Simulation summary

Calculations on the Ge/In0.4375Al0.5625P0.875Sb0.125 heterojunction on GaAs(110) with HSE06 + SOC yield a ΔEv (Ge relative to In0.4375Al0.5625P0.875Sb0.125) of 0.908 eV, a theoretical band gap Eg of Ge of 0.711 eV and a theoretical band gap Eg of In0.4375Al0.5625P0.875Sb0.125 of 1.613 eV.
With a dielectric-dependent hybrid + SOC, we obtain for the β-(Al0.25Ga0.75)2O3/β-Al0.5In0.25Ga1.25O3 heterojunction on β-Ga2O3(010) (remark: this method failed a lab check: barrier for holes) a ΔEv (β-(Al0.25Ga0.75)2O3 relative to β-Al0.5In0.25Ga1.25O3) of -0.034 eV.
With HSE06 + SOC, we obtain for the InPSb (31.25% Sb)/GaSb heterojunction on GaSb(110) a ΔEv (InP0.6875Sb0.3125 relative to GaSb) of -0.481 eV and a theoretical band gap Eg of GaSb of 0.593 eV.
Calculations on AgTaO3/BiAl0.25Sc0.75O3 on AgTaO3(001) with a dielectric-dependent hybrid + SOC yield a ΔEv (AgTaO3 relative to BiAl0.25Sc0.75O3) of -0.283 eV, a theoretical band gap Eg of AgTaO3 of 3.324 eV and a theoretical band gap Eg of BiAl0.25Sc0.75O3 of 3.366 eV.
With HSE06 + SOC, we obtain for AlN/In0.0625Al0.25Ga0.6875N on AlN(0001) (remark: this method failed a lab check: barrier for holes) a ΔEv (AlN relative to In0.0625Al0.25Ga0.6875N) of -0.750 eV.
Calculations on the Zn0.8125Mg0.1875S0.1875Se0.8125/GaAs heterojunction on Ge(110) with HSE06 + SOC yield a ΔEv (Zn0.8125Mg0.1875S0.1875Se0.8125 relative to GaAs) of -1.214 eV, a theoretical band gap Eg of Zn0.8125Mg0.1875S0.1875Se0.8125 of 2.609 eV and a theoretical band gap Eg of GaAs of 1.306 eV.
Calculations on the PbHfO3/Ba0.5Pb0.5SnO3 heterojunction on Ba0.5Pb0.5SnO3(001) with a dielectric-dependent hybrid + SOC yield a ΔEv (PbHfO3 relative to Ba0.5Pb0.5SnO3) of 0.858 eV, a theoretical band gap Eg of PbHfO3 of 3.560 eV and a theoretical band gap Eg of Ba0.5Pb0.5SnO3 of 3.025 eV.
Calculations on the β-(Al0.25Ga0.75)2O3/β-AlGaO3 heterojunction on β-(Al0.25Ga0.75)2O3(−201) with a dielectric-dependent hybrid + SOC (remark: this method failed a lab check: barrier for holes) yield a ΔEv (β-(Al0.25Ga0.75)2O3 relative to β-AlGaO3) of 0.166 eV.